DFT results

1. m-Hf0.5Zr0.5O2 (-111) slab in vacuum (P21/c, 6 cation layers), layered Hf/Zr ordering, 2 adsorbed H2O per face, 44 Å² surface cell: r2SCAN on r2SCAN+rVV10 geometries (remark: the same calculation in r2SCAN+rVV10 missed its lab check) surface formation energy (mean of both faces, relative to the crystal and free H2O at 0 K) 0.21 J m⁻², ΔE per adsorbed H2O with respect to the clean film (negative when adsorption is favored) -1.353 eV